{"compound": "B2AsSb", "space_group": "P-4m2", "system": "uniaxial strain ε = -1.5% along [001]", "method": "GLLB-SC", "calculated E_g (direct) [eV]": 1.121}
{"compound": "Na2N3Br", "space_group": "P4/mbm", "method": "PBEsol", "remark": "without LO-TO splitting", "maximum zone-center phonon frequency (no LO-TO splitting) [cm^-1]": 2225}
{"compound": "Mo2Co3Pt", "space_group": "P-6m2", "method": "HSE06", "remark": "doubtful; without LO-TO splitting", "maximum zone-center phonon frequency (no LO-TO splitting) [cm^-1]": 438}
{"compound": "In2GaAsSb2", "space_group": "P3m1", "system": "-1.5% biaxial strain in the (0001) plane", "method": "r2SCAN", "E(ε) − E(0) [meV atom⁻¹]": 4.821, "⟨σ_∥⟩ (tension positive) [GPa]": -1.708}
{"compound": "lithium indium oxide", "space_group": "I-42d", "method": "MACE-MPA-0 (machine-learned potential)", "elastic constant C44 [GPa]": 43.21, "ω_max(Γ) of the simulation cell [cm^-1]": 564.6, "ν_VRH": 0.329}
{"compound": "CaCdAsH", "space_group": "P6_3mc", "system": "uniaxial strain ε = +1% along [11-20]", "method": "r²SCAN+D3(BJ)", "cell volume per atom [Å^3/atom]": 19.9}
{"compound": "SrCu2Ga intermetallic", "space_group": "R-3m", "method": "SCAN", "enthalpy of formation [eV atom⁻¹]": -0.32}
{"compound": "scandium titanium nitride (Sc4TiN4)", "space_group": "I4/m", "method": "MACE-MPA-0 (machine-learned potential)", "arithmetic mean of the Voigt and Reuss shear moduli [GPa]": 116.8, "VRH Young's modulus [GPa]": 279.9, "elastic constant C11 [GPa]": 299.9, "elastic constant C12 [GPa]": 60.25, "elastic constant C13 [GPa]": 89.71, "elastic constant C33 [GPa]": 315.1}
{"compound": "Sc3Pt2Zn intermetallic", "space_group": "P4/mmm", "method": "HSE06", "K_0 [GPa]": 113}
{"compound": "PtVTe3S", "space_group": "P3m1", "method": "HSE06+D3(BJ)", "density of states within about 0.2 eV of the Fermi energy [states/eV per atom]": 0.279, "spin polarization near the Fermi level [%]": 12.75, "maximum local spin moment [μ_B]": 1.913}
{"compound": "CdZnSe2", "space_group": "R3m", "system": "+1% biaxial strain in the (0001) plane", "method": "r2SCAN", "E(ε) − E(0) [meV atom⁻¹]": 1.418, "⟨σ_∥⟩ (tension positive) [GPa]": 0.972}
{"compound": "K4SeSO6", "space_group": "P3m1", "method": "SevenNet-0 (machine-learned potential)", "cell volume per atom [Å^3/atom]": 19.6}
{"compound": "strontium cadmium oxide (SrCd3O4)", "space_group": "Pm-3m", "method": "PBEsol", "cell volume per atom [Å^3/atom]": 13.8}
{"compound": "YTi3 intermetallic", "space_group": "Cmcm", "method": "r²SCAN+SOC", "density of states within about 0.2 eV of the Fermi energy [states/eV per atom]": 0.938}
{"compound": "silver titanium telluride (Ag4TiTe4)", "space_group": "I-42m", "system": "(110) biaxial strain, ε = -4.5%", "method": "BLYP", "calculated E_g (direct) [eV]": 1.046}
{"compound": "Ta2Si", "space_group": "I4/mcm", "system": "+1.2% uniaxial strain along [100]", "method": "HSE06", "calculated band-gap energy [eV]": 0.00, "expt.": "unstrained Ta2Si (I4/mcm): band gap = 0 eV (metallic, no gap)"}